Q: What does harmonic transition-state theory on r2SCAN+rVV10//rev-vdW-DF2 give for the reaction Ru(cymene)(chd)* → Ru(cyclo[CH2CHCHCHCHCH])(cymene)* + H* on Ru(10-15) precovered with 11.8 H per nm² (1.69 nm² cell, chd: 1,3-cyclohexadiene, cymene: p-cymene) (remark: the same calculation in rev-vdW-DF2 missed its lab check on clean surfaces' barriers; no saddle, as the path falls straight to the products; may be too fast, as any rise to the separated fragments isn't counted)?
A: The base-10 logarithm of the reaction probability per incident gas molecule at 300 °C, if not blocked by the layer is 0.0.